{"compound": "CrFeNi2", "space_group": "No. 123", "system": "double counting: fixed, kelvin: 600", "method": "PBEsol+DMFT at 600 K with a fixed double counting", "magnetic ions' share of the states at the poorer edge of the gap by DMFT, taken as 0 if there is no gap or a wide band sets it [%]": 0.0}